Computed values

DD-PBE0 on HSE06 geometries predicts that chromium substituting for zirconium in m-zirconia (charge +1, spin 1/2, about C1 symmetry, nucleus: Zr with 7 O at 2.06 to 2.31 Å, 3.33 Å from the atom with the most spin) (remark: hardly checked against measurements for such a metal; the isotropic part lacks core polarization) has an axial ⁹¹Zr hyperfine coupling b (A∥ = a + 2b) of -1.05 MHz.